Calculated properties

When Sc3InAlN5 (space group I4mm) (+2% biaxial strain in the (110) plane) is calculated with PBE, the directionally averaged hole effective mass (harmonic mean) is 0.348 m_e.

When Ga$_8$As$_7$P (space group P3m1) ((0001) biaxial strain, ε = -2.4%) is calculated with GFN1-xTB (tight binding) (remark: without LO-TO splitting), the highest Γ-point phonon frequency is 327 cm⁻¹.